Q: What does DFT (PBEsol) give for the band of the O-H stretch of OH bonded to Hf and La (one mode per cell) at the reacting site after the step O-HfCl3* + H2O → O-HfCl2(OH)* + HCl (earlier: HfCl4 binds at O-H and loses Cl as HCl) on hydroxylated hexagonal La2O3(0001), with 10.0 OH per nm² (1.2 nm² cell) (remark: not checked against measurements; one of several forms of this termination; the product may have lower forms)?
A: The infrared intensity (per cell, field normal to the surface) is 6.9 km/mol.

Task: estimate the HISS result for P replacing O (P(O)) in ZnO (net magnetization 1 μB (q = 0), 0 μB (q = -1)).
Answer: mass-weighted displacement ΔQ between the charge states (0/-1) 2.31 amu^½ Å and largest displacement of an atom between the charge states (0/-1) 0.16 Å

Task: estimate the PBEsol ΔSCF on r2SCAN+rVV10 geometries result for a C atom (bonded to 2 H, N and C; one of 6 alike) of intact adsorbed Ta(NtBu)(NEt2)3 on bare Si(100), with buckled dimers (p(2×2)) (coverage 0.42 per nm²) (remark: its lab check passed, but had no case like this; at best metastable, as a reacted form is lower).
Answer: core-level C 1s binding energy (from the vacuum level of the adsorbate-free surface, calibrated to one measured line) 290.49 eV

Q: What does LAK on r2SCAN geometries give for an O atom (bonded to 1 In and 2 Ga; 2.98 Å from the defect) at an O vacancy (charge +2; the missing O was bonded to 2 In and 2 Ga; nearest metals Ga at 2.2 Å, In at 2.4 Å, In at 2.5 Å, Ga at 3.0 Å and Ga at 3.3 Å) in amorphous mixed oxide of indium, gallium and zinc in the atomic proportions 2:3:1 (remark: such values missed their lab check; a learned potential made the glass)?
A: The quadrupole coupling C_Q of ¹⁷O is 5.79 MHz.

Task: estimate the RPBE result for an adsorbed Mg monomer on the clean (001) surface of beta-Mo2N (remark: the same calculation in r2SCAN+rVV10 missed its lab check on metal adatoms).
Answer: adsorption energy from the free atom (negative if bound) -1.151 eV

Q: What does r2SCAN+rVV10 give for the band of the symmetric Si-C stretch of CH3 bonded to Si (mixed with the symmetric Si-O stretch of O bonded to two Si; one mode per cell) at the reacting site before the step O-SiMe3* + MoO2Cl2 → O-MoO2Cl* + SiMe3Cl (earlier: SiMe3(NMe2) binds at O-H and loses NMe2 as HNMe2) on hydroxylated α-cristobalite SiO2(101) (single silanols, 4.9 OH/nm²) (supercell cross-section 1.6 nm²) (remark: not checked against measurements; less sure, as it couples to atoms that were held)?
A: The infrared intensity (per cell, field normal to the surface) is 5.8 km/mol.

Task: estimate the rev-vdW-DF2 result for interstitial H beneath the Si-terminated (011) surface of MnP-type RhSi (with b < a < c, 10.1 H/nm² adsorbed layer (8 per cell), its most weakly bound atom at the lowest-energy site 2.15–4.3 Å deep, the rest of the layer staying on the surface).
Answer: height of H above the clean surface's top atoms -4.28 Å, distance from H to the nearest Rh 1.81 Å, distance from H to the nearest Si 2.20 Å, distance from H to the nearest other H of the layer 6.38 Å and Bader charge of H -0.09 e

Task: estimate the PBEsol ΔSCF on r2SCAN+rVV10 geometries result for a Cl atom (in HCl; bonded to H, and to Zr of the surface; accepting an H bond from O, donating an H bond to O) of reacted SOCl2 (split into OS (on O and Zr), HCl (with H from the slab, on Zr) and Cl (on Zr)) on hydroxylated monoclinic ZrO2(-111), with 4.5 bridging OH per nm² (coverage 0.75 per nm²) (remark: not checked against measurements; other products may be lower).
Answer: core-level Cl 2p3/2 binding-energy shift (relative to Cl bonded to S in gaseous SOCl2) -1.54 eV

Task: estimate the HSE06+D3(BJ)//r2SCAN+rVV10 result for a 4-atom Co cluster on the β-Si3N4(10-10) surface with NH2 and NH groups at 4.5 and 4.5 per nm², respectively (putative global minimum, unreacted with the surface) (remark: the same calculation in r2SCAN+rVV10 missed its lab check; an atom lies within the surface).
Answer: binding energy per atom against free atoms (positive if bound) 1.92 eV and energy to split into adsorbed clusters of 2 and 2 atoms 1.10 eV

Task: estimate the ωB97X-D3(BJ) result for the gas-phase ligand exchange SiH(CH3)2(N(CH3)2) + BH3 → SiH2(CH3)(N(CH3)2) + BH2CH3.
Answer: Si-C distance (reacting bond in the first reactant) 1.87 Å, Si-C Mayer bond order (reacting bond in the first reactant) 1.12, Hirshfeld charge on the Si in the first reactant 0.39 e, B-H distance (reacting bond in the second reactant) 1.20 Å, B-H Mayer bond order (reacting bond in the second reactant) 0.98 and Hirshfeld charge on the B in the second reactant 0.18 e

Task: estimate the LAK on r2SCAN geometries result for an O atom (bonded to 1 In and 2 Ga; 3.62 Å from the defect) at an O vacancy (charge 0; the missing O was bonded to 3 Ga; nearest metals Ga at 1.5 Å, Ga at 1.6 Å, Ga at 2.6 Å, In at 3.1 Å and Ga at 3.4 Å) in a-InGaO (In:Ga = 1:2) (remark: such values missed their lab check; a learned potential made the glass).
Answer: quadrupole coupling C_Q of ¹⁷O 6.05 MHz

Task: estimate the RPBE//r2SCAN+rVV10 result for the reaction SiCl4 → SiCl3* + Cl* (dissociative adsorption) on bare Rh(111) (0.99 nm² cell) (remark: not checked against measurements; its electronic state is in doubt; r2SCAN+rVV10's magnetism here may be an artefact).
Answer: adsorption energy before reaction (negative if bound) 0.69 eV, reaction energy (from the separated reactants to the product) -0.55 eV and reaction energy (from the separated reactants to the product, at the best site found) -0.68 eV

Task: estimate the optB88-vdW//rev-vdW-DF2 result for adsorbed Si2H6 reacting with adsorbed Br to give adsorbed SiH3SiH2 plus adsorbed HBr on the Si-terminated (10-12) surface of TaSi2 precovered with 7.9 Br per nm² (cell cross-section 1.53 nm^2) (remark: not checked against measurements; the surface itself rearranges; it may split as it lands; the layer rearranges into a higher form than its reference, and a lower one may exist; an adsorbed state may be short-lived; the layer has a lower arrangement that the search missed; may include a further rebuilding of the surface).
Answer: reaction energy (each species adsorbed separately) 0.64 eV

Task: estimate the LAK on r2SCAN geometries result for an In atom (neighbours O at 2.16, 2.18, 2.20, 2.20, 2.22 and 2.30 Å; nearest metal In at 3.18 Å; 5.02 Å from the defect) at an O vacancy with one H 3.6 Å away (charge 0; as H on metal; the missing O was bonded to 3 In and 1 Ga; the metals nearest to the vacant site are Zn at 1.7 Å, Ga at 1.8 Å, In at 2.5 Å, Zn at 2.9 Å and Zn at 3.5 Å) in amorphous mixed oxide of indium, gallium and zinc in the atomic proportions 3:1:2 (remark: not checked against measurements; a learned potential made the glass; the isotropic part lacks core polarization; this form is never the stable one in HSE06).
Answer: isotropic ¹¹⁵In hyperfine coupling 150 MHz, principal ¹¹⁵In hyperfine value (smallest in size) 145 MHz, principal ¹¹⁵In hyperfine value (middle in size) 145 MHz and principal ¹¹⁵In hyperfine value (largest in size) 159 MHz

Q: What does r2SCAN meta-GGA give for N at the coincidence interface of Cu(001) with TiN(001) (one solute atom per 0.83 nm², matched at 13:9 surface cells, rotated by 33.7°, TiN strained by 1.5% and 1.5%) (remark: not checked against measurements; an idealized interface, with no sites tried inside the TiN)?
A: The free-surface segregation energy from an interstitial site in bulk Cu (negative if bound) (solute on the TiN fracture surface) is -1.04 eV.

Q: What does r2SCAN with a full core hole give for an O atom (of a hydroxyl; neighbours Ga at 1.87 Å (which has 4 O), Ga at 1.89 Å (5 O); H at 1.016 Å; 1.02 Å from the defect) at interstitial H (charge +1; as a hydroxyl; nearest metals Ga at 2.3 Å, Ga at 2.6 Å, In at 2.7 Å, Ga at 2.8 Å and In at 3.0 Å) in amorphous mixed oxide of indium, gallium and zinc in the atomic proportions 1:2:1 (remark: such values missed their lab check; a learned potential made the glass)?
A: The shift of the onset of the O K-edge absorption (relative to the same atom without the defect) is 1.72 eV and the shift of the centroid of the O K-edge absorption (relative to the same atom without the defect) is 1.07 eV.

Q: What does DD-PBE0 give for self-trapped holes (a peroxide at charge +2) in amorphous Ga-Zn oxide (Ga:Zn = 5:1) (remark: a learned potential made the glass; not checked against measurements, and a related check on crystals missed)?
A: The standard deviation over sites at the top of the valence band of the transition level (+2/0) is 0.12 eV and the standard deviation over sites at the top of the valence band of the transition level above valence band (+2/0) is 0.15 eV.

Task: estimate the HISS result for the O-H pair (O(C)–H(i)) in 4H-SiC (C site with quasi-cubic stacking, spin magnetic moments of 1 μB in the 0 charge state and 0 μB in the -1 charge state, with the 0 state in a metastable atomic configuration) (remark: one vibration describes it poorly; from an extrapolated curve; such values missed their lab check).
Answer: Huang Rhys factor (charge -1, from the geometry of charge 0) 23

Q: What does r2SCAN meta-GGA give for an O atom (bonded to 3 In and 1 Zn; 3.71 Å from the defect) at interstitial H (charge +1; as a hydroxyl; nearest metals In at 2.6 Å, Ga at 2.7 Å, In at 2.7 Å, In at 2.9 Å and In at 3.0 Å) in amorphous mixed oxide of indium, gallium and zinc in the atomic proportions 3:1:1 (remark: such values missed their lab check; a learned potential made the glass; the sign means little, as η is near 1)?
A: The quadrupole coupling C_Q of ¹⁷O is 2.25 MHz and the field-gradient asymmetry η is 0.92.

Q: What does DFT (PBEsol) give for a random distribution of Pt on the Cu sublattice of Cu [Fm-3m] (2.9 for every 100 atomic sites of the perfect crystal)?
A: The root-mean-square displacement of the atoms from their lattice sites is 0.03 Å and the largest principal strain against the perfect crystal at equal volume (in any cell, uncertain by up to 2 points) is 1.6 %.

Q: What does DD-PBE0 on HSE06 geometries give for the O-Si pair (O(N)–Si(B)) in cubic BN (charge +1, spin 1/2, about Cs symmetry, nucleus: Si with 1 O at 1.66 Å and 3 N at 1.69 to 1.75 Å, part of the defect, 2.54 Å from the atom with the most spin) (remark: this charge is never the stable one)?
A: The net spin on the atom (in its Voronoi cell) is 0.163 electrons.

Task: estimate the r2SCAN+rVV10 result for the ligand transfer F* + SiCl2(CH3)2 → Cl* + SiFCl(CH3)2, which hands Cl to a top Hf atom (originally bonded to 6 F) on HfOF2 in the amorphous phase (1.39 nm^2 surface supercell) (remark: one site of one small amorphous model).
Answer: Bader charge of the reacting F atom at the transition state -0.82 e, Bader charge of the reacting Hf atom at the transition state 2.87 e, Bader charge of the reacting Si atom at the transition state 2.93 e and Bader charge of the reacting Cl atom at the transition state -0.63 e

Q: What does r2SCAN+rVV10 give for wurtzite GaN with 8.33% Ca and 8.33% Si on the cation sublattice (film orientation (0001), biaxial strain -2%, one Ga40Ca4Si4N48 SQS, switching path: uniform, via layered hexagonal) (remark: not checked against measurements)?
A: The switching barrier is 633.1 meV per formula unit, the energy of the reversed state relative to the start, with the dopants left in place is -0.6 meV per formula unit and the spontaneous polarization (half the charge switched along c) is 140.7 μC/cm².

Task: estimate the HSE06 hybrid DFT result for a V_N carrying 2 extra H atoms near the Si3N4 interface with the polar faces of Al0.25Ga0.75N (within amorphous Si3N4, 1.2 Å from interface 1 (Al0.25Ga0.75N (0001), metal face, against Si3N4)) (remark: one site in one model; the defect moves or rebonds away from this site; this method missed its lab check).
Answer: transition level above valence band of Al0.25Ga0.75N (+3/+1) 1.51 eV

Q: What does DD-r2SCAN give for the vacancy-vacancy pair (V(Ge)–V(Ge)) in zincblende SiGe [F-43m] (ordered-alloy cell, N↑ − N↓ equivalent to 0 μB with defect charge 0 and 1 μB with defect charge -1) (remark: the same atoms are lower as another defect; the spin is unsure; may be a broken-symmetry spin state)?
A: The transition level above valence band (0/-1) is 0.40 eV and the transition level below conduction band (0/-1) is 0.69 eV.

Task: estimate the r2SCAN on r2SCAN+rVV10 geometries result for a C atom (bonded to H and 2 C) of intact adsorbed hexafluoroacetylacetone (enol) on bare, unpassivated (110) GaAs (adsorption density 0.74 nm⁻²).
Answer: Bader charge of C (ground state) 0.04 e, Bader charge of C (with the core hole, counting its charge) -1.22 e and adsorbate's gain of Bader electrons with the core hole (which overstates the charge transfer) 0.30

Q: What does r2SCAN + T-matrix and Boltzmann transport give for K replacing In (K(In)) in InP (charge state -2, off-center K, free-carrier scattering neglected) (remark: this method missed its lab check on dopants that give free carriers; the defect's scattering is probably a little low)?
A: The threshold defect concentration (lowering the lattice thermal conductivity at 300 K by 10%) is 5.4e+17 cm⁻³ and the threshold defect concentration (lowering the lattice thermal conductivity at 300 K by 50%) is 1.2e+19 cm⁻³.

Task: estimate the r2SCAN meta-GGA result for a Ga atom (bonded to 4 O; 3.17 Å from the defect) at interstitial H (charge -1; as H on metal; nearest metals In at 1.8 Å, In at 1.9 Å, Zn at 3.0 Å, In at 3.2 Å and Ga at 3.2 Å) in amorphous mixed oxide of indium, gallium and zinc in the atomic proportions 3:2:1 (remark: not checked against measurements; a learned potential made the glass; usually not the lowest form at this charge; includes a lasting rearrangement of the glass; without the cell's charged background, about 0.2 eV higher per unit of positive charge; with the core hole its sign may differ).
Answer: initial-state Ga 1s binding-energy shift (relative to its element's mean in the defect-free film) -0.22 eV and initial-state Ga 1s binding-energy shift (relative to the same atom without the defect) -0.56 eV

Task: estimate the RPBE on r2SCAN geometries result for vanadium in place of an tantalum atom in amorphous Ir45Ta55 (arithmetic mean over sites) (remark: not checked against measurements; a learned potential made the glass; only 2 sites gave a value; sites were chosen for an easy hop of the host's atom).
Answer: binding energy to a neighbouring Ta vacancy (positive if they attract) -0.59 eV and barrier to hop into a neighbouring Ta vacancy 0.67 eV

Q: What does LC-ωPBE-D3(BJ)/SMD//B3LYP-D4 give for the wet-etch reaction in which aqueous HF2⁻ breaks the Si-Si bond of silicon modeled as a Si(SiH3)F2-SiH3 cluster (plus 4 explicit H2O, etchant conc. 1 M, proceeding associatively) (remark: this method missed its lab check)?
A: The Gibbs energy of the reactant complex relative to the separated reactants (25 °C) is 20.4 kJ/mol, the Gibbs energy of the first intermediate relative to the separated reactants (adduct, 25 °C) is 2.3 kJ/mol, the Gibbs energy of the second transition state relative to the separated reactants (Si-F forms and H transfer, 25 °C) is 35.8 kJ/mol, the Gibbs energy of the second intermediate relative to the separated reactants (adduct, 25 °C) is 26.2 kJ/mol, the Gibbs energy of the third transition state relative to the separated reactants (Si-Si breaks, 25 °C) is 72.0 kJ/mol and the Gibbs energy of the third intermediate relative to the separated reactants (with the bond broken and a new group on the center, 25 °C) is 44.0 kJ/mol.

Task: estimate the r2SCAN+rVV10//rev-vdW-DF2 result for MoCl5 adsorbed on Mo(321) precovered with 7.2 Cl per nm² (1.11 nm² cell) (remark: the same calculation in rev-vdW-DF2 missed its lab check on clean surfaces; the layer rearranges into a higher form than its reference, and a lower one may exist).
Answer: adsorption energy (negative if bound) -3.22 eV

Q: What does r2SCAN ΔSCF on HSE06 geometries give for a C atom (bonded to 1 C at 1.57 Å and 3 Si at 1.91 to 1.96 Å; 1.7 Å from the defect's centre; 5.2 Å into the 4H-SiC from the interface) at a Si vacancy (charge +1; spin moment 1 μB; 5.3 Å into the 4H-SiC from the interface) in a stack of 4H-SiC(11-20)/SiO2 interface structure (remark: atoms' shifts narrowly missed their lab check; one small model of the interface; the mean of any spin-split line; atoms move off their sites)?
A: The core-level C 1s binding-energy shift (relative to the same atom without the defect) is 1.10 eV.